Compound; Space group; Case; Method; Remark; Result; experiment
layered perovskite K2NiF4; -; neutral fluorine vacancy (2-fold site), cell size N_atoms = 28; DFT (r2SCAN); -; "total spin magnetic moment of the cell 1 μ_B; largest local magnetic moment (spin contribution) 1.723 μ_B"; -
Rh; -; slab cut parallel to the (311) plane, ~11 Å thick, outermost Rh replaced by Co; DFT (PBEsol); doubtful; near-Fermi-level density of states (DOS, window half-width ≈ 0.2 eV) 1.521 states/eV per atom; -
WMo2Ni2; C2/m, No. 12; (100)-oriented surface, film thickness 4.0 Å; DFT (PBE); -; E_vac − E_F 4.75 eV; -
FePd; R-3m, No. 166; (11-20)-oriented surface, film thickness 6.8 Å; DFT (r2SCAN); -; theoretical band-gap energy 0.00 eV; -
Pb2ZrTiO6; P4mm, No. 99; -; DFT-LDA; -; "lattice parameter along the a axis 3.967 Å; length of lattice vector c 8.290 Å"; -
CdCl2-type CoCl2; R-3m; sheet, 3 layers; hybrid DFT (HSE06); doubtful: the differences between the cells may be largely numerical noise or rounding; CBM depth below vacuum 3.97 eV; -
ZrSnS4; P2/m, No. 10; ultrathin sheet, 2L; r²SCANh; -; IP 7.26 eV; -
A-type Lu2O3; P-3m1, No. 164; (0001)-oriented surface, film thickness 11.4 Å; rSCAN; doubtful: it includes the strain energy of another functional's geometry; E_surf 0.91 J m-2; -
NiN2O6; Pa-3, No. 205; -; LAK; -; largest local magnetic moment (spin contribution) 1.726 μ_B; -
InAlSb2; R3m, No. 160; -; HSE06@PBE; -; theoretical band-gap energy 1.26 eV; -
RuRh; C2/m; (001) surface, 9.2 Å film; DFT (PBE); -; "avg. NN distance r_NN 2.625 Å; distance between the top and bottom atomic planes of the slab 7.896 Å; closest atom–atom distance 2.598 Å"; -
C40 CrSi2; P6222; Re substituting for Cr, 1 in 9; DFT (r2SCAN); -; "lattice parameter along the a axis 4.391 Å; length of lattice vector c 6.352 Å; average distance from the dopant site to its 10 nearest neighbors 2.554 Å; volume change per atom 1.694 %"; -
Ca4Mg3PbGe4; P-43m; -; DFT (PBE); -; E_f -0.42 eV per atom; -
TiMo; Cmmm, No. 65; (010)-oriented surface, film thickness 16.4 Å; DFT (r2SCAN); -; near-Fermi-level density of states (DOS, window half-width ≈ 0.2 eV) 1.080 states/eV per atom; -
Ca3CdO4; P4/mmm; (110) surface, 11.9 Å film; DFT (PBEsol); -; "avg. NN distance r_NN 2.328 Å; distance between the top and bottom atomic planes of the slab 9.474 Å; closest atom–atom distance 2.316 Å"; -
PbSiGe2; Cm, No. 8; (010)-oriented surface, film thickness 4.2 Å; DFT (PBE); -; CBM depth below vacuum 4.23 eV; -
Ga4AlP5; I-4m2, No. 119; (100)-oriented surface, film thickness 5.8 Å; DFT (r2SCAN); -; IP 5.67 eV; -
GeSi3; P3m1; -; HSE06@PBE; -; "theoretical maximum bandgap in the neighbourhood of the Fermi energy 0.724 eV; theoretical E_LUMO − E_HOMO 0.724 eV"; -
ZrPtSi2; Pmma; neutral Zr-on-Pt antisite, 32-atom cell; DFT-LDA; -; "mean radial shift ⟨Δr⟩ of the defect's first neighbours (negative if inward) 0.212 Å; maximum atomic displacement in the host lattice 0.969 Å"; -
In2GaPSb2; I-4m2; -; DFT (r2SCAN); -; "lattice parameter along the a axis 4.377 Å; length of lattice vector c 18.65 Å; density 5.335 g/cm^3; avg. NN distance r_NN 2.632 Å; mean interatomic distance between indium and its 4 nearest neighbouring atoms 2.701 Å"; -
Au; -; slab cut parallel to the (311) plane, ~9 Å thick, outermost Au replaced by Ag; DFT (PBEsol); -; near-Fermi-level density of states (DOS, window half-width ≈ 0.2 eV) 0.319 states/eV per atom; -
CoNiCu2Al6; P3m1, No. 156; -; PET-OMat-S (machine-learned potential); -; E_f -0.42 eV per atom; -
cubic KTaO3; -; neutral tantalum vacancy, cell size N_atoms = 40; r²SCAN0; doubtful: the moment doesn't fit the electron count, so bands are partly filled on this k-mesh; "theoretical maximum bandgap in the neighbourhood of the Fermi energy 1.173 eV; theoretical E_LUMO − E_HOMO 0.000 eV; total spin magnetic moment of the cell 4 μ_B; largest local magnetic moment (spin contribution) 0.499 μ_B"; undoped KTaO3 (perovskite, Pm-3m): band gap = 3.6 eV
Mo2SeSTe2; -; ultrathin sheet; PBE0@PBE; doubtful; CBM depth below vacuum 3.78 eV; -
WMoS4; P-6m2, No. 187; neutral tungsten-on-molybdenum antisite defect, supercell size: 24 atoms, reference: pure elements; optB86b-vdW; doubtful: it includes the strain energy of another functional's geometry; defect formation enthalpy ΔH_f 0.22 eV; -
Sn2GeSi; -; slab cut parallel to the (010) plane, slab thickness of about 8 Å, indexed in the ordered cell, Ge atoms nearest the surface replaced with Pb; DFT (PBEsol); -; near-Fermi-level density of states (DOS, window half-width ≈ 0.2 eV) 0.465 states/eV per atom; -
zircon-type GdVO4; -; -; DFT (r2SCAN); doubtful: it includes the strain energy of another functional's geometry; E_f -3.25 eV per atom; -
L12 TaCo3; Pm-3m; -; WC; doubtful: the average over energy may be far from the value at the Fermi level itself, and can even change the other way; near-Fermi-level density of states (DOS, window half-width ≈ 0.4 eV) 1.050 states/eV per atom; -
InGaSeTe; Cm, No. 8; ultrathin sheet, 3L; PBE+D3(BJ); -; energy of cleavage 0.28 J m-2; -
ScAlIn2O6; R3, No. 146; -; DFT (PBEsol); -; electron effective mass 0.32 m_e; -
cubic double perovskite Ba2NaOsO6; -; barium-site zirconium, site fraction 1/8; DFT (PBE); doubtful; "near-Fermi-level density of states (DOS, window half-width ≈ 0.4 eV) 0.405 states/eV per atom; spin polarisation in the vicinity of the Fermi level 67.14 %; total spin magnetic moment of the cell 5.988 μ_B; largest local magnetic moment (spin contribution) 0.761 μ_B"; -
Ba2CuO3; Immm, No. 71; (001)-oriented surface, film thickness 19.4 Å; DFT (r2SCAN); doubtful; near-Fermi-level density of states (DOS, window half-width ≈ 0.2 eV) 0.113 states/eV per atom; -